Calculated properties

[DFT (r2SCAN)] cubic TiC (Fm-3m), with the lattice vectors of VC: DOS within ~0.2 eV of EF = 0.120 states/eV per atom, Hill-averaged shear modulus GH = 258.1 GPa, aggregate Young's modulus Y (VRH) = 644.3 GPa, elastic stiffness constant C11 = 885.0 GPa, elastic stiffness constant C12 = 196.5 GPa, elastic stiffness constant C44 = 212.6 GPa; vs lab value: TiC (Fm-3m): shear modulus = 187 GPa (single-crystal shear modulus on the glide plane); unstrained TiC (Fm-3m): Young's modulus = 450 GPa (fibre), C11 = 514.5 GPa; unstrained TiC (NaCl structure, Fm-3m): C12 = 113 GPa, C44 = 175 GPa
[PBE+D3] In2NAs (P3m1), +0.5% biaxial strain in the (0001) plane: DOS within ~0.2 eV of EF = 0.202 states/eV per atom, E(ε) − E(0) = 0.453 meV/atom, average in-plane stress (tensile positive) = 0.595 GPa
[SCAN] tetragonal NbTiSr2O6 (P4/mmm), (110) plane strained biaxially by +2.4%: DOS within ~0.2 eV of EF = 0.225 states/eV per atom
[DFT (PBE)] tetragonal VTaSe5 (I4mm), external pressure of 3 GPa: DOS within ~0.2 eV of EF = 0.641 states/eV per atom, max. atomic spin moment ms = 0.003 μB
[SCAN] PbSnSbF (Amm2): DOS within ~0.2 eV of EF = 0.377 states/eV per atom, mean carrier speed at the Fermi energy = 6.671 10⁵ m/s
[DFT (PBEsol)] monoclinic Nb2VCN2 (C2), with the lattice vectors of TaNb2CN2: DOS within ~0.2 eV of EF = 0.578 states/eV per atom, direction-averaged resistivity scaling figure of merit (ρ0λ) = 11.74 10⁻¹⁶ Ω m²
[LAK] hexagonal CrNb2N3 (P-6m2), external pressure of 4 GPa (remark: doubtful): DOS within ~0.2 eV of EF = 0.439 states/eV per atom
[DFT (PBE)] orthorhombic HfTa2Si6 (C222), with the lattice vectors of Ta2VSi6: DOS within ~0.2 eV of EF = 0.203 states/eV per atom
[DFT (PBE)] cubic NiGe (P213): DOS within ~0.2 eV of EF = 0.426 states/eV per atom
[rSCAN] hexagonal ReMoSe4 (P-6m2): DOS within ~0.2 eV of EF = 0.605 states/eV per atom
[DFT (LDA)] SnVSe4, 2D form: DOS within ~0.2 eV of EF = 0.367 states/eV per atom
[DFT (PBEsol)] antiperovskite InSc3N: DOS within ~0.2 eV of EF = 0.464 states/eV per atom